{"compound": "CsRb3Gd4Se8", "space_group": "R-3m", "method": "MACE-MPA-0 (machine-learned potential)", "B_0 [GPa]": 34}
{"compound": "tetragonal Al2InVBa2S8", "space_group": "P-42m, No. 111", "method": "PET-OMat-S (machine-learned potential)", "cell volume per atom [A^3/atom]": 27.8}